We ran PBEsol on In at the coincidence-type interphase boundary between (111)-oriented Cu and (0001)-oriented, Ta-terminated trigonal Ta₂N (one solute atom per 0.72 nm², matched at 13:9 surface cells, rotated by 13.9°, Ta2N strained by -1.2% and -1.2%) (remark: the same calculation in r2SCAN missed its lab check; an idealized interface, with no sites tried inside the Ta2N; the conductor would break within itself first) and found that its Rice-Wang ΔW_sep per solute, solute retained on the cleaved Ta₂N surface (< 0 embrittling) is -0.77 eV.

When an In atom (with a share of the trapped electrons; neighbours O at 2.14, 2.19, 2.26 and 2.43 Å; nearest metal Ga at 2.67 Å; 2.54 Å from the defect) at interstitial H (charge -1; as a hydroxyl; nearest metals Ga at 2.4 Å, In at 2.5 Å, Zn at 2.6 Å, In at 2.6 Å and Ga at 3.5 Å) in amorphous InGaZnO4 (cooled at 3 K/ps) is calculated with r2SCAN (remark: a learned potential made the glass; metals trap two of the electrons, and in HSE06 such forms are almost never as stable as charge +1; includes a lasting rearrangement of the glass), the sphere-projected s population difference for the same atom (defective minus defect-free) is 0.12.